Computed values

compound; system; method; remark; 0 K thermochemical threshold energy [eV]
capture of a free electron by vapor-phase HC3N with dissociation to NCC⁻ + CH; parent molecule: cyanoacetylene; CCSD(T)//ωB97X-D3(BJ); not checked against measurements; 6.43
gas-phase ion-pair formation e⁻ + MgCp2 → MgCp⁺ + Cp⁻ + e⁻; -; r2SCAN-D4//ωB97X-D3(BJ); not checked against measurements; 8.25
gas-phase dissociative ionization e⁻ + GaMe2(iPr) → GaMe(iPr) + CH3⁺ + 2 e⁻; -; ωB97M-V//ωB97X-D3(BJ); not checked against measurements; 12.95
gas-phase dissociative ionization e⁻ + Ru(allyl)I → RuI + allyl⁺ + 2 e⁻; -; CCSD(T)//ωB97X-D3(BJ); not checked against measurements; 11.35
gas-phase dissociative ionization e⁻ + NbO(OMe)2 → NbO(OMe)⁺ + OCH3 + 2 e⁻; -; r2SCAN-D4//ωB97X-D3(BJ); not checked against measurements; 11.65
gas-phase dissociative electron attachment e⁻ + InCl(NEt2) → In(NEt2)⁻ + Cl; -; B2GP-PLYP-D3(BJ)//ωB97X-D3(BJ); not checked against measurements; 2.32
gas-phase dissociative electron attachment e⁻ + SnH3Et → SnH2Et⁻ + H; -; CCSD(T)//ωB97X-D3(BJ); not checked against measurements; 1.44
dissociative electron attachment to gas-phase WCl4(NH2) yielding Cl⁻ and WCl3(NH2); -; B2GP-PLYP-D3(BJ)//ωB97X-D3(BJ); not checked against measurements; -0.04
gas-phase reaction e + GeH2(OH2) → GeH2⁺ + H2O + 2e (dissociative ionization, cation as a weakly bound fragment complex); -; PBE0-D3(BJ)//ωB97X-D3(BJ); not checked against measurements; 9.32
gas-phase dissociative ionization e⁻ + SiH2(iPr) → SiH(iPr) + H⁺ + 2 e⁻; -; CCSD(T)//ωB97X-D3(BJ); not checked against measurements; 16.48
reaction Rh(PH3)(g) + e⁻ → Rh⁻(g) + PH3⁺(g) + e⁻; -; CCSD(T)//ωB97X-D3(BJ); "not checked against measurements; an atom's spin-orbit lowering may be too small"; 10.51
polar dissociation of an isolated RuBr(CO)3 molecule to RuBr(CO)2⁻ and CO⁺ by electron impact; -; r2SCAN-D4//ωB97X-D3(BJ); not checked against measurements; 12.45